{"formula": "NiBe2", "sg": "Cmcm", "xc": "r²SCAN", "volume [Å³ per atom]": 8.5}
{"formula": "VMo2N4", "sg": "P21212", "xc": "r²SCAN", "energy of formation [eV per atom]": -0.76}
{"formula": "AgSc2O2(PO4)", "sg": "P-1, triclinic", "xc": "r²SCAN+rVV10", "computed least direct gap [eV]": 3.39}
{"formula": "CoZnPF", "sg": "Pnma, orthorhombic", "xc": "r²SCAN+rVV10", "density [g/cm³]": 5.63, "energy above competing phases [meV/atom]": 317, "cohesive energy [eV/atom]": 3.71, "states at Fermi level [per eV per atom]": 0.14}
{"formula": "LuReN3", "sg": "Pnma, orthorhombic", "case": "(001) facet", "xc": "r²SCAN", "surface energy [J/m²]": 1.33}
{"formula": "ScTh3P2O3N", "sg": "P2_1/m, monoclinic", "xc": "HSE", "computed least direct gap [eV]": 1.18}
{"formula": "CuCr2O6", "sg": "P4_2/mnm, tetragonal", "xc": "r²SCAN+U+rVV10", "bulk modulus [GPa]": 218}
{"formula": "Sc3Co4Pd2In2Sn", "sg": "Immm, orthorhombic", "xc": "r²SCAN", "shear modulus [GPa]": 65, "Young's modulus [GPa]": 166}
{"formula": "CuGa3P2S2", "sg": "P-4m2", "case": "(001) surface", "xc": "r²SCAN+rVV10", "surface energy [J/m²]": 0.59}
{"formula": "InGa3O6", "sg": "Cm, monoclinic", "xc": "r²SCAN", "net moment [μB per atom]": 0.00}
{"formula": "YMgRh2IrZn", "sg": "Cm", "xc": "the RPA on the bulk modulus (on r²SCAN's orbitals)", "bulk modulus by the RPA [GPa]": 151}
{"formula": "TaPtCu", "sg": "Pnma, orthorhombic", "xc": "r²SCAN", "shear modulus [GPa]": 81, "Young's modulus [GPa]": 217}